In3GaAs2Sb2 (space group Pmm2) / r2SCAN / unit cell dimension a: 4.389 angstrom / b: 4.413 angstrom / c-axis length: 12.50 angstrom / volumetric mass density: 5.539 g/cm3 / nearest-neighbor distance averaged over all atoms: 2.655 angstrom / minimum first-shell distance around As: 2.557 angstrom
Ni2BiCuIn8 (space group P422) / PET-OMat-S (machine-learned potential) / volume: 22.4 A^3/atom
Ni5PdGe3 (space group Amm2) / HSE06 (remark: doubtful: it relaxed to a cell whose proportions differ from the given one's by over 8%) / mean density of states in a window of roughly ±0.2 eV centred on EF: 0.189 states/eV per atom
H6SeSBr2 (space group R3m) / HSE06+D3 / theoretical band gap Eg: 5.45 eV
MgSc2S4 (space group R-3m) / PET-OMat-S+D3(BJ) (machine-learned potential) (remark: without LO-TO splitting) / ω_max(Γ): 470 cm^-1
Mg3Hg2STe4 (space group R3m) / PBEsol (remark: without LO-TO splitting) / ω_max(Γ): 283 cm^-1
CsB3S5 (space group P1), uniaxial [100] strain of +3% / HSE06 / theoretical lowest direct band-gap energy E_dir: 3.648 eV / E_strain: 3.763 meV/atom / applied uniaxial stress (σ > 0 for tension): 1.586 GPa
C14H10In2Cl4O4 (space group P-1) / r2SCAN+D3(BJ) / lowest zone-centre optic mode frequency (negative when imaginary): 53.61 cm^-1
Nb11W (space group Immm), uniaxial [010] strain of +0.75% / r2SCAN / mean density of states in a window of roughly ±0.4 eV centred on EF: 1.277 states/eV per atom / E_strain: 0.161 meV/atom / applied uniaxial stress (σ > 0 for tension): 0.380 GPa
CoCuAuNi2 (space group P4mm) / HISS / theoretical band gap Eg: 0.00 eV
C14H4S12 (space group P-1), uniaxial [010] strain of +1% / r2SCAN+D3(BJ) / theoretical band gap Eg: 1.20 eV
2H-TaS2 (space group P63/mmc), -0.5% biaxial strain in the (0001) plane / mBEEF / mean density of states in a window of roughly ±0.2 eV centred on EF: 0.763 states/eV per atom
Ti6MnCo (space group I4/mmm) / SevenNet-0 (machine-learned potential) / ΔHf: -0.21 eV/atom
Fe7Cu (space group Fm-3m) / r2SCAN / volumetric mass density: 7.873 g/cm3 / nearest-neighbor distance averaged over all atoms: 2.568 angstrom / unit cell dimension a: 7.265 angstrom / average nearest-neighbor distance at the 12-coordinate Cu site: 2.568 angstrom
LaRe2B2 (space group I4/mmm) / r2SCAN / volumetric mass density: 10.29 g/cm3 / nearest-neighbor distance averaged over all atoms: 2.341 angstrom / unit cell dimension a: 4.098 angstrom / c-axis length: 10.24 angstrom / average nearest-neighbor distance at the 4-coordinate Re site: 2.136 angstrom
Ag2NiSiTe4 (space group I-42m) / PBEsol / mean density of states in a window of roughly ±0.2 eV centred on EF: 0.576 states/eV per atom